a-SiO2 substrate with 4.1 Si-CH3 sites per square nanometre, reaction HfCp(NMe2)3 → Hf(C5H5)(NMe2)2* + NMe2* (opening one of the surface's Si-O bonds; HfCp(NMe2)3 = (cyclopentadienyl)tris(dimethylamido)hafnium), in-plane cell area 1.45 nm², pressure of the gas 10 Pa by transition-state theory on HSE06-D3(BJ)//r²SCAN+rVV10 (remark: r2SCAN+rVV10 missed its lab check on sticking probabilities; an unconfirmed saddle; may include the release of crowding strain; one patch of a glass that a learned potential made; the slab may have a lower form; with estimated vibrations) → kB T² d ln k/dT for the reaction from the adsorbed state at 250 °C 1.23 eV, log10 of the first-order rate constant for reaction of the adsorbed species, in s⁻¹, at 250 °C 0.2, decadic logarithm of the reverse reaction rate constant, k in s⁻¹, at 250 °C 5.2, log₁₀ of the forward reaction rate per surface site (s⁻¹) at 250 °C, back reaction ignored -6.9
OH- and NH-terminated β-Si3N4(0001) (6.0 OH/nm², 6.0 NH/nm²), reaction Ru(tmm)(CO)3 → Ru(tmm)(CO)2* + CO (Ru(tmm)(CO)3 = tricarbonyl(trimethylenemethane)ruthenium) at a full inhibitor layer of (dimethylamino)trimethylsilane (bound by SiMe3(NMe2) + H* → SiC3H9* + C2H7N; 2.0 per nm²), less one molecule per cell,, in-plane cell area 1.50 nm², pressure of the gas 10 Pa by transition-state theory on r²SCAN+rVV10 (remark: not checked against measurements; an unconfirmed saddle; the slab has a lower form; with estimated vibrations) → kB T² d ln k/dT for the reaction from the adsorbed state at 250 °C 1.69 eV, log10 of the forward prefactor in s⁻¹ at 250 °C, with the adsorbed state as the initial state 13.6, log10 of the first-order rate constant for reaction of the adsorbed species, in s⁻¹, at 250 °C -2.7, decadic logarithm of the reverse reaction rate constant, k in s⁻¹, at 250 °C 8.8, base-10 logarithm of the reactive sticking coefficient, 250 °C -14.6